At the one-shot HSE06 on r²SCAN+rVV10 orbitals and geometries level, a free-standing (101) film of 8 cation layers cut from polar orthorhombic (Pca21) HfO2 (polar axis c, at -1.5% biaxial strain, with 1 × (OH⁻ added on the positive face and H⁺ added on the negative face) per 35 Å² cell) (remark: not checked against measurements; the bare film is only metastable; sensitive to the arrangement of H) shows an IP − IP_bare (each from the bulk valence band edge and averaged over both faces) of -0.49 eV.